- rhombohedral Bi2Te3 in R-3m, no. 166, scandium dopant on a bismuth site: HSE06 nearest-neighbour Sc–Te distance, charge state 0 2.95 Å, displacement of Sc from the lattice site in charge state 0 0.23 Å
- Mg3CdTe4 in P-43m, Sc on Cd's site, an ordered alloy: HSE06 nearest-neighbour Sc–Te distance, charge state 0 2.89 Å, displacement of Sc from the lattice site in charge state 0 0.01 Å